First-principles data

La3WO6(BO3) [P63, hexagonal], for T = 300 K by r²SCAN -> median free path ℓ of the phonons that carry heat 8.6 nm, median group velocity of heat-carrying phonons 2.4 km s⁻¹, median τ of heat-carrying phonons 3.7 ps
Th2B2C3 [Pnnm, orthorhombic] by HSE06+SOC -> intrinsic thermopower at 300 K -13 uV/K, intrinsic thermopower at 600 K -21 uV/K, intrinsic thermopower at 900 K -27 uV/K
ZnCr5S8 [I-4m2, tetragonal] by r²SCAN -> average volume per atom 18.0 Å^3/atom
InAlO3 [P63/mmc, hexagonal] by r²SCAN -> dimensionless Fröhlich coupling strength for electrons 1.23, stabilisation energy of the electron polaron 103 meV, m*_pol (electron) 0.37 m₀, Fröhlich polaron coupling constant for holes 3.14, stabilisation energy of the hole polaron 269 meV, average LO phonon energy 82 meV